With DSH, we obtain for Cd2SeS (Pmc21) a computed lowest direct bandgap of 2.091 eV and a median optical transition energy of 6.558 eV.

Calculations on Mg2Zn2STe3 (R3m) with B1WC yield a computed lowest direct bandgap of 1.380 eV.